First-principles data

r2SCAN+rVV10 predicts that ReMoB2 (Amm2, orthorhombic) has a formation energy per atom of -0.32 eV/atom.
r2SCAN predicts that TiSn3O8 (C222, orthorhombic) has a G_VRH of 54.55 GPa, a VRH Young's modulus of 148.2 GPa, a highest phonon frequency at q = 0 for the cell used in the calculation of 789.2 cm-1, an E_mix (ref. TiO2 and SnO2, both I41/amd) of 16.95 meV per atom, an isotropic Poisson ratio (VRH) of 0.359 and a speed of sound (longitudinal, polycrystalline) of 6.659 km s⁻¹.
WC predicts that rock-salt NaBr (Fm-3m, cubic) ([110]–[001] shear strain: +1.12%) has an elastic strain energy of 0.093 meV per atom and a shear stress τ of 0.100 GPa.
r2SCAN0 gives Hg3SSe2 (I-4m2, tetragonal) (remark: doubtful: the run may have ended in a false, metastable or unconverged electronic or spin state) a calculated E_g (direct) of 0.243 eV.
evGW@r2SCAN gives HfZr2TiO8 (P-42m, tetragonal) ((100) in-plane biaxial strain of +1%, no out-of-plane cell relaxation) a calculated electronic band gap of 6.12 eV.
PET-OMat-S (machine-learned potential) predicts that ScSeH (P-6m2, hexagonal) has a formation energy per atom of -1.24 eV/atom.
LDA predicts that Ba2CuAu (P63/mmc, hexagonal) (+1.5% strain along the [1-100] axis, no transverse cell relaxation) has a calculated electronic band gap of 0.00 eV.
r2SCAN+rVV10 predicts that B19 MoRh has a density of states N(E) averaged over approximately E_F ± 0.2 eV of 0.759 states/eV per atom and an avg. Fermi velocity v_F of 5.219 10⁵ m/s.
TASK gives Al2VAsO8 (F-43m, cubic) a direction-averaged hole mass m_h (harmonic mean) of 1.643 mₑ.
r2SCAN predicts that HfV2Rh9 (P-3m1, trigonal) has an a-axis lattice constant of 5.409 Å, a c-axis length of 6.615 Å, a crystallographic density D_x of 11.95 g cm⁻³, a mean NN distance of 2.659 Å, a shortest V–neighbor distance in the first coordination shell of 2.662 Å and a first-shell V bond distance (max.) of 2.706 Å.
HSE06 predicts that Mg6NiPtPd4 (I4/mmm) (+0.8% uniaxial strain along [001]) has a calculated electronic band gap of 0.00 eV.
r2SCAN predicts that La2Pt3Si (Pmm2) (remark: without LO-TO splitting) has a highest Γ-point phonon frequency of 356 cm-1.